First-principles data

We ran r²SCAN+rVV10 on N2 adsorbed on α-cristobalite SiO2(101) with 4.9 single silanols per nm² (coverage 0.61 per nm², intact) and found that its net Bader charge on the adsorbate is 0.00 e and its vacuum level shift on adsorption is -0.10 eV. When Si2H6 on Br-precovered Mo(110) (3.6 Br/nm²) (1.12 nm² cell) is calculated with rev-vdW-DF2 (remark: it may split as it lands), the net Bader charge on the adsorbate is -0.54 e, the work function change on adsorption is 0.20 eV and the highest harmonic wavenumber of the adsorbate is 2146 cm-1. We ran rev-vdW-DF2 on adsorbed BF2 on Rh(111) and found that its net Bader charge on the adsorbate is 0.03 e, its work function change on adsorption (one adsorbate per 1.01 nm²) is 0.35 eV and its highest harmonic wavenumber of the adsorbate is 1232 cm-1. We ran rev-vdW-DF2 on adsorbed CHCHCHCC on Ru(10-11) and found that its net Bader charge on the adsorbate is -1.09 e, its work function change on adsorption (one adsorbate per 0.93 nm²) is -0.45 eV and its highest harmonic wavenumber of the adsorbate is 3019 cm-1. We ran rev-vdW-DF2 on Ti(CH3CH(CH3)O)3(CH3C(CH3)O) adsorbed on Si-terminated C54-TiSi2(111) and found that its net Bader charge on the adsorbate is -1.37 e, its work function change on adsorption (one adsorbate per 1.82 nm²) is -0.80 eV and its highest harmonic wavenumber of the adsorbate is 3049 cm-1. We ran r²SCAN+rVV10 on HfI4 adsorbate on a bare silicon (100) substrate, p(2×2) buckled-dimer surface (coverage 0.85 per nm², intact) and found that its net Bader charge on the adsorbate is -0.23 e and its vacuum level shift on adsorption is 0.25 eV. We ran r²SCAN+rVV10 on SiH4 over Ir(111) partly covered by a (2×2) O adlayer of one-quarter monolayer in fcc threefold hollows (coverage 0.98 per nm², intact) (remark: at best metastable, as a reacted form is lower in r2SCAN+rVV10) and found that its net Bader charge on the adsorbate is 0.01 e and its work function change on adsorption is -0.11 eV. We ran rev-vdW-DF2 on Al(CH3CH(CH2)CH3) adsorbed on Al/Sc-terminated Al3Sc(111) and found that its net Bader charge on the adsorbate is 0.37 e, its work function change on adsorption (one adsorbate per 1.16 nm²) is -0.35 eV and its highest harmonic wavenumber of the adsorbate is 3010 cm-1.